Simulation summary

Compound	System	Theory	Remark	Result
InGaZnO4 (R3m) with Zr on 25% of the Ga sites (3.1×10²¹ cm⁻³)	crystal with Ga and Zn in separate layers, periodic array of neutral dopants, at the undoped r2SCAN lattice, no spin-orbit coupling	TASK on r2SCAN geometries	the same calculation in HSE06 missed its lab check	c-axis optical effective mass of the undoped host at the same electron density in the rigid-band approximation 1.07 m_e; rigid-band optical mass m*_opt perpendicular to c of the undoped crystal at matched electron density 0.549 m_e
SnO2 (P42/mnm) doped on the Sn site at an atomic ratio W/(W + Sn) = 2.08% (5.7×10²⁰ cm⁻³)	neutral dopants in a periodic supercell, undoped r2SCAN lattice parameters, without SOC	r2SCAN meta-GGA	the same calculation in HSE06 missed its lab check	c-axis optical effective mass of the undoped host at the same electron density in the rigid-band approximation 0.303 m_e; rigid-band optical mass m*_opt perpendicular to c of the undoped crystal at matched electron density 0.369 m_e
2H-stacked WS2 (P63/mmc) in which phosphorus substitutes for 1.56% of the sulfur atoms (impurity density 5.7×10²⁰ cm⁻³)	layered bulk, periodic dopants (q = 0), undoped r2SCAN+rVV10 cell, w/o SOC	HSE06 on r2SCAN+rVV10 geometries	this method missed its lab check	rigid-band optical effective mass of the undoped host along the c axis at the same hole density 0.861 m_e; optical effective mass perpendicular to the c axis of the undoped host in the rigid-band approximation at the same hole concentration 0.659 m_e
heavily lanthanum-doped ZnO (P63mc, 6.25% of the zinc replaced, 2.6×10²¹ dopant atoms/cm³)	neutral dopants in a periodic supercell, undoped r2SCAN lattice parameters, without SOC	LAK on r2SCAN geometries	the same calculation in HSE06 missed its lab check	c-axis optical effective mass of the undoped host at the same electron density in the rigid-band approximation 0.567 m_e; rigid-band optical mass m*_opt perpendicular to c of the undoped crystal at matched electron density 0.586 m_e
2H-stacked WSe2 (P63/mmc) in which vanadium substitutes for 2% of the tungsten atoms (impurity density 3.2×10²⁰ cm⁻³)	layered bulk, periodic dopants (q = 0), undoped r2SCAN+rVV10 cell, w/o SOC	LAK on r2SCAN+rVV10 geometries	the same calculation in HSE06 missed its lab check	rigid-band optical effective mass of the undoped host along the c axis at the same hole density 0.886 m_e; optical effective mass perpendicular to the c axis of the undoped host in the rigid-band approximation at the same hole concentration 0.801 m_e
heavily germanium-doped ZnO (P63mc, 2.78% of the zinc replaced, 1.2×10²¹ dopant atoms/cm³)	neutral dopants in a periodic supercell, undoped r2SCAN lattice parameters, without SOC	r2SCAN meta-GGA	the same calculation in HSE06 missed its lab check	c-axis optical effective mass of the undoped host at the same electron density in the rigid-band approximation 0.551 m_e; rigid-band optical mass m*_opt perpendicular to c of the undoped crystal at matched electron density 0.573 m_e
InGaZnO4:Si (R3m) at a doping concentration of 4.9×10²⁰ cm⁻³ (4% of In replaced)	ordered uncharged dopants in a crystal with separate gallium and zinc layers, r2SCAN-optimized lattice of the undoped material, spin-orbit effects ignored	r2SCAN meta-GGA	the same calculation in HSE06 missed its lab check	c-axis optical effective mass of the undoped host at the same electron density in the rigid-band approximation 0.355 m_e; rigid-band optical mass m*_opt perpendicular to c of the undoped crystal at matched electron density 0.354 m_e
P-4m2 Si3Ge with 2.5×10²⁰ In atoms/cm³ occupying 0.694% of the Si positions	ordered alloy, periodic array of neutral dopants, site beside 2 Si and 2 Ge, at the undoped r2SCAN lattice, site symmetry mm2, no spin-orbit coupling	r2SCAN meta-GGA	the same calculation in HSE06 missed its lab check; another form is close in energy, and other methods may prefer it	rigid-band optical effective mass of the undoped host along the c axis at the same hole density 0.314 m_e; optical effective mass perpendicular to the c axis of the undoped host in the rigid-band approximation at the same hole concentration 0.319 m_e
2H-stacked WS2 (P63/mmc) in which tantalum substitutes for 4.17% of the tungsten atoms (impurity density 7.7×10²⁰ cm⁻³)	layered bulk, periodic dopants (q = 0), undoped r2SCAN+rVV10 cell, w/o SOC	LAK on r2SCAN+rVV10 geometries	the same calculation in HSE06 missed its lab check	rigid-band optical effective mass of the undoped host along the c axis at the same hole density 0.933 m_e; optical effective mass perpendicular to the c axis of the undoped host in the rigid-band approximation at the same hole concentration 0.716 m_e
2H-WSe2 (P63/mmc) with Nb on 4.17% of the W sites (6.7×10²⁰ cm⁻³)	bulk layered crystal, periodic array of neutral dopants, at the undoped r2SCAN+rVV10 lattice, no spin-orbit coupling	LAK on r2SCAN+rVV10 geometries	the same calculation in HSE06 missed its lab check	rigid-band optical effective mass of the undoped host along the c axis at the same hole density 1.14 m_e; optical effective mass perpendicular to the c axis of the undoped host in the rigid-band approximation at the same hole concentration 0.730 m_e
4H-SiC (P63mc) doped with boron to 3.0×10²¹ cm⁻³ (6.25% of the silicon sites)	periodically repeated neutral dopants, h site coordinated by 4 C, r2SCAN lattice constants of the pristine host, site symmetry 3m, no SOC	TASK on r2SCAN geometries	the same calculation in HSE06 missed its lab check; another form is close in energy, and other methods may prefer it	rigid-band optical effective mass of the undoped host along the c axis at the same hole density 1.02 m_e; optical effective mass perpendicular to the c axis of the undoped host in the rigid-band approximation at the same hole concentration 1.11 m_e
Si3Ge (P-4m2) with Ga on 12.5% of the Ge sites (1.5×10²¹ cm⁻³)	ordered alloy, periodic array of neutral dopants, at the undoped r2SCAN lattice, no spin-orbit coupling	TASK on r2SCAN geometries	the same calculation in HSE06 missed its lab check	rigid-band optical effective mass of the undoped host along the c axis at the same hole density 0.344 m_e; optical effective mass perpendicular to the c axis of the undoped host in the rigid-band approximation at the same hole concentration 0.343 m_e
heavily hydrogen-doped ZnO (P63mc, 2.78% of the oxygen replaced, 1.2×10²¹ dopant atoms/cm³)	ordered doping, neutral 3m-symmetry centers, lattice parameters constrained to undoped r2SCAN values, excluding spin-orbit coupling	TASK on r2SCAN geometries	the same calculation in HSE06 missed its lab check; another form is close in energy, and other methods may prefer it	c-axis optical effective mass of the undoped host at the same electron density in the rigid-band approximation 0.447 m_e; rigid-band optical mass m*_opt perpendicular to c of the undoped crystal at matched electron density 0.467 m_e
P-4m2 Si3Ge with 1.9×10²⁰ Al atoms/cm³ occupying 1.56% of the Ge positions	ordered alloy, periodic dopants in charge state q = 0, undoped lattice parameters from r2SCAN, w/o SOC	TASK on r2SCAN geometries	the same calculation in HSE06 missed its lab check	rigid-band optical effective mass of the undoped host along the c axis at the same hole density 0.283 m_e; optical effective mass perpendicular to the c axis of the undoped host in the rigid-band approximation at the same hole concentration 0.288 m_e
SnO2 (P42/mnm) doped on the Sn site at an atomic ratio W/(W + Sn) = 3.12% (8.6×10²⁰ cm⁻³)	neutral dopants in a periodic supercell, undoped r2SCAN lattice parameters, without SOC	TASK on r2SCAN geometries	the same calculation in HSE06 missed its lab check; dopant states pin the Fermi level, so the carrier count is an estimate	c-axis optical effective mass of the undoped host at the same electron density in the rigid-band approximation 0.312 m_e; rigid-band optical mass m*_opt perpendicular to c of the undoped crystal at matched electron density 0.377 m_e
InGaZnO4 (R3m) with Si on 6.25% of the Zn sites (7.7×10²⁰ cm⁻³)	crystal with Ga and Zn in separate layers, periodic array of neutral dopants, at the undoped r2SCAN lattice, site symmetry m, no spin-orbit coupling	TASK on r2SCAN geometries	the same calculation in HSE06 missed its lab check	c-axis optical effective mass of the undoped host at the same electron density in the rigid-band approximation 0.655 m_e; rigid-band optical mass m*_opt perpendicular to c of the undoped crystal at matched electron density 0.456 m_e
SnO2 (P42/mnm) doped on the Sn site at an atomic ratio As/(As+Sn) of 4.17% (1.1×10²¹ cm⁻³)	neutral dopants in a periodic supercell, undoped r2SCAN lattice parameters, without SOC	LAK on r2SCAN geometries	the same calculation in HSE06 missed its lab check	c-axis optical effective mass of the undoped host at the same electron density in the rigid-band approximation 0.358 m_e; rigid-band optical mass m*_opt perpendicular to c of the undoped crystal at matched electron density 0.439 m_e
ZnO (P63mc) with Zr on 2.78% of the Zn sites (1.2×10²¹ cm⁻³)	periodic array of neutral dopants, at the undoped r2SCAN lattice, no spin-orbit coupling	HSE06 on r2SCAN geometries	this method missed its lab check	c-axis optical effective mass of the undoped host at the same electron density in the rigid-band approximation 0.520 m_e; rigid-band optical mass m*_opt perpendicular to c of the undoped crystal at matched electron density 0.540 m_e
ZnO (P63mc) with H on 6.25% of the O sites (2.6×10²¹ cm⁻³)	periodic array of neutral dopants, at the undoped r2SCAN lattice, site symmetry 3m, no spin-orbit coupling	TASK on r2SCAN geometries	the same calculation in HSE06 missed its lab check; another form is close in energy, and other methods may prefer it	c-axis optical effective mass of the undoped host at the same electron density in the rigid-band approximation 0.545 m_e; rigid-band optical mass m*_opt perpendicular to c of the undoped crystal at matched electron density 0.567 m_e
rhombohedral InGaZnO4 (R3m) with Ta substituting for 11.1% of the Ga (1.4×10²¹ dopants per cm³)	ordered uncharged dopants in a crystal with separate gallium and zinc layers, r2SCAN-optimized lattice of the undoped material, spin-orbit effects ignored	r2SCAN meta-GGA	the same calculation in HSE06 missed its lab check	c-axis optical effective mass of the undoped host at the same electron density in the rigid-band approximation 1.01 m_e; rigid-band optical mass m*_opt perpendicular to c of the undoped crystal at matched electron density 0.540 m_e
Si3Ge:Bi (P-4m2, 4.17% of Si sites, [Bi] = 1.5×10²¹ cm⁻³)	ordered alloy, periodic array of neutral dopants, site beside 2 Si and 2 Ge, at the undoped r2SCAN lattice, site symmetry mm2, no spin-orbit coupling	HSE06 on r2SCAN geometries	this method missed its lab check; another form is close in energy, and other methods may prefer it	c-axis optical effective mass of the undoped host at the same electron density in the rigid-band approximation 0.470 m_e; rigid-band optical mass m*_opt perpendicular to c of the undoped crystal at matched electron density 0.435 m_e
Si3Ge:Te (P-4m2, 12.5% of Ge sites, [Te] = 1.5×10²¹ cm⁻³)	ordered alloy, periodic dopants in charge state q = 0, undoped lattice parameters from r2SCAN, w/o SOC	TASK on r2SCAN geometries	the same calculation in HSE06 missed its lab check	c-axis optical effective mass of the undoped host at the same electron density in the rigid-band approximation 0.516 m_e; rigid-band optical mass m*_opt perpendicular to c of the undoped crystal at matched electron density 0.430 m_e
InGaZnO4 (R3m) with Ge on 11.1% of the Zn sites (1.4×10²¹ cm⁻³)	crystal with Ga and Zn in separate layers, periodic array of neutral dopants, at the undoped r2SCAN lattice, no spin-orbit coupling	TASK on r2SCAN geometries	the same calculation in HSE06 missed its lab check	c-axis optical effective mass of the undoped host at the same electron density in the rigid-band approximation 1.08 m_e; rigid-band optical mass m*_opt perpendicular to c of the undoped crystal at matched electron density 0.531 m_e
heavily silicon-doped ZnO (P63mc, 2.78% of the zinc replaced, 1.2×10²¹ dopant atoms/cm³)	neutral dopants in a periodic supercell, undoped r2SCAN lattice parameters, without SOC	r2SCAN meta-GGA	the same calculation in HSE06 missed its lab check	c-axis optical effective mass of the undoped host at the same electron density in the rigid-band approximation 0.551 m_e; rigid-band optical mass m*_opt perpendicular to c of the undoped crystal at matched electron density 0.573 m_e